First-principles data

Q: What does HSE06 give for iron replacing zinc (FeZn) in ordered Mg₀.₁₂₅Zn₀.₈₇₅Se in No. 216 (ordered alloy, 24g site, CN = 4 (Se), mean bond 2.46 Å)?
A: The minimum Fe–Se interatomic distance in charge state +1 is 2.41 angstrom, the Fe dopant offset from the lattice site at q = +1 is 0.01 angstrom, the minimum Fe–Se interatomic distance in charge state 0 is 2.47 angstrom and the Fe dopant offset from the lattice site at q = 0 is 0.01 angstrom.